{"compound": "amorphous InGaZnO4 (cooled at 270 K/ps)", "system": "O atom (bonded to 1 Ga and 2 Zn; to 1 In, 1 Ga and 2 Zn without the defect; 2.66 Å from the defect) at an O vacancy holding one H (charge -1; as H on metal; the missing O was bonded to 2 In and 2 Ga; nearest metals Ga at 1.8 Å, Ga at 2.3 Å, In at 2.5 Å, Zn at 3.4 Å and In at 3.5 Å)", "method": "LAK on r²SCAN geometries", "remark": "such values missed their lab check; a learned potential made the glass; the structure isn't a minimum in HSE06; it may ionize in a larger cell; metals trap two of the electrons, and in HSE06 such forms are almost never as stable as charge +1; includes a lasting rearrangement of the glass; the sign means little, as η is near 1", "quadrupole coupling C_Q of ¹⁷O [MHz]": 5.09}